C8H20Br2CoO6 (space group P-1) was studied in HSE, where its theoretical bandgap equals 4.62 eV.

monoclinic LiAu4Al (space group C2/m) was studied in HSE, where its theoretical bandgap equals 0.00 eV.

Within HSE, orthorhombic BaEuZnS3 (space group Cmcm) is found to have a theoretical bandgap of 1.10 eV.

Within HSE, tetragonal UCuPO (space group P4/nmm) (remark: HSE06 closes the semilocal gap, though in our runs on magnetic salts it nearly always widened so narrow a gap, so its electrons may have settled in another state) is found to have a theoretical bandgap of 0.00 eV.

Within HSE, monoclinic MoO2(OH)2·H2O (space group Pc) is found to have a theoretical bandgap of 3.94 eV.

orthorhombic CsRbZnF5 (space group Pmmm) was studied in HSE, where its theoretical bandgap equals 1.66 eV.

tetragonal CoGaAlO4 (space group P4_122) was studied in r²SCAN+U, where its theoretical bandgap equals 3.33 eV.

tetragonal SiO2 (space group I-4) was studied in HSE, where its theoretical bandgap equals 7.58 eV. In the lab, SiO2 (phase not stated) shows a band gap of 9.0 eV (indirect).

Within HSE, monoclinic Tl3PaSn2S6 (space group C2/m) is found to have a theoretical bandgap of 1.81 eV.

tetragonal Cr2CoIr9 (space group P4/mmm) was studied in r²SCAN, where its theoretical bandgap equals 0.00 eV.

Within r²SCAN, rhombohedral RbAmO2 (space group R-3m) is found to have a theoretical bandgap of 0.07 eV.

Within r²SCAN, tetragonal In8Se (space group I4/mmm) is found to have a theoretical bandgap of 0.00 eV.

tetragonal Rb2CrI4 (space group I4/mmm) was studied in HSE, where its theoretical bandgap equals 0.00 eV.

Within r²SCAN, monoclinic CaAgSn2S4 (space group P2/m) is found to have a theoretical bandgap of 0.00 eV.

Within HSE, Ba3SiBr2 (space group C2/m) is found to have a theoretical bandgap of 0.51 eV.

monoclinic K3VCl7 (space group Cm) was studied in HSE, where its theoretical bandgap equals 2.16 eV.

trigonal CaMgPd2Ga2 (space group P-3m1) was studied in r²SCAN, where its theoretical bandgap equals 0.00 eV.

Within HSE, triclinic SrCa7Mn6Ti2O20 (space group P1) is found to have a theoretical bandgap of 0.00 eV.

tetragonal PaNS (space group P4/nmm) was studied in HSE, where its theoretical bandgap equals 0.65 eV.

Within HSE, monoclinic BaCF (space group C2/m) is found to have a theoretical bandgap of 4.59 eV.

Na2LiPaSe4 (space group P2/m) was studied in r²SCAN+rVV10, where its theoretical bandgap equals 1.38 eV.

Within r²SCAN, Cu5ZnO8 (space group F-43m) is found to have a theoretical bandgap of 0.27 eV.

Within HSE, monoclinic C19H13BF2N2O2 (space group Cc) is found to have a theoretical bandgap of 2.36 eV.

orthorhombic La2CuAg (space group Amm2) was studied in r²SCAN, where its theoretical bandgap equals 0.00 eV.

monoclinic RbLiZrTe3 (space group P2_1/m) was studied in HSE, where its theoretical bandgap equals 0.95 eV.

Within HSE, trigonal CsScVBr6 (space group P312) is found to have a theoretical bandgap of 3.23 eV.

Within r²SCAN, monoclinic La6CN3F2 (space group C2/m) is found to have a theoretical bandgap of 0.00 eV.

Within r²SCAN, Fe2Rh4GaAl (space group P4/mmm) is found to have a theoretical bandgap of 0.00 eV.

Within r²SCAN, tetragonal Cu9ZnGa2 (space group P4/mmm) is found to have a theoretical bandgap of 0.00 eV.

orthorhombic Fe2Rh5Sn (space group Pbam) was studied in r²SCAN, where its theoretical bandgap equals 0.00 eV.

Within HSE, tetragonal CoRhPt (space group I4mm) is found to have a theoretical bandgap of 0.00 eV.

orthorhombic C7H6BrCl (space group Pna2_1) was studied in HSE, where its theoretical bandgap equals 4.51 eV.